ordered ZnGa0.5Al0.5 in C2/m, +2.4% biaxial strain in the (001) plane
functional: DFT-PBEsol
atomic volume: 15.6 Å3/atom

Ti6CSe2 in C2/m, -1.2% biaxial strain in the (001) plane
functional: DFT-PBEsol
density of states N(E) averaged over approximately E_F ± 0.2 eV: 0.662 states/eV per atom
E(ε) − E(0): 3.219 meV atom⁻¹
mean in-plane stress σ_∥ (positive = tensile): -3.055 GPa

Co8Pt in I4/mmm, +0.5% uniaxial strain along [110]
functional: DFT-r2SCAN
density of states N(E) averaged over approximately E_F ± 0.2 eV: 0.784 states/eV per atom
spin polarisation of the electronic states near the Fermi level: -67.53 %
maximum atom-resolved spin moment: 1.892 μ_B

FePt2Mn in Pmmm
functional: DFT-PBEsol
remark: not the ground state
lowest zone-center optical phonon frequency (negative if imaginary): 90.81 cm-1